Simulation summary

hydroxylated m-HfO2(001) at a bridging OH coverage of 7.6 nm⁻², surface O atom (bonded to 2 Hf; 0.7 Å below the adsorbate-free surface's top heavy atom) beside the adsorbed product of the step O-H* + (O)2Hf(NEtMe)2* → (O)3Hf(NEtMe)* + HNEtMe (earlier: Hf(NEtMe)4 binds at O-H and loses NEtMe as HNEtMe, then the grafted group loses NEtMe as HNEtMe to another O-H), coverage 0.95 per nm²; HSE06 ΔSCF on r²SCAN+rVV10 geometries (remark: its lab check passed, but had no case like this; the product may have lower forms); core-level O 1s binding energy (from the vacuum level of the adsorbate-free surface, calibrated to one measured line): 534.61 eV; core-level O 1s binding-energy shift (relative to the substrate's own line): -0.70 eV
bare a-Al2O3 surface, surface O atom (bonded to H and 2 Al; donating an H bond to O; 1.3 Å below the adsorbate-free surface's top heavy atom) beside reacted acetylacetone (enol) (split into C5H7O2 (on Al) and H (on O)), coverage 0.90 per nm²; HSE06 ΔSCF on r²SCAN+rVV10 geometries (remark: one small patch, and a learned potential made the glass; other products may be lower); core-level O 1s binding energy (from the vacuum level of the adsorbate-free surface, calibrated to one measured line): 538.67 eV; core-level O 1s binding-energy shift (relative to the substrate's own line): 1.84 eV
am-SiO2 with a surface OH concentration of 4.1 per nm², surface O atom (bonded to Si, and to W of the adsorbate; 0.5 Å below the adsorbate-free surface's top heavy atom; one of 2 alike) beside the adsorbed product of the step O-H* + O-WCl5* → (O)2WCl4* + HCl (earlier: WCl6 binds at O-H and loses Cl as HCl), coverage 0.69 per nm²; r²SCAN ΔSCF on r²SCAN+rVV10 geometries (remark: its lab check passed, but had no case like this; one small patch, and a learned potential made the glass; the surface is metastable, as it has a lower form; the product may have lower forms); core-level O 1s binding energy (from the vacuum level of the adsorbate-free surface, calibrated to one measured line): 537.68 eV; core-level O 1s binding-energy shift (relative to the substrate's own line): -0.52 eV; initial-state part of the O 1s shift (relative to the substrate's own line): 0.69 eV; final-state (screening) part of the O 1s shift (relative to the substrate's own line): -1.21 eV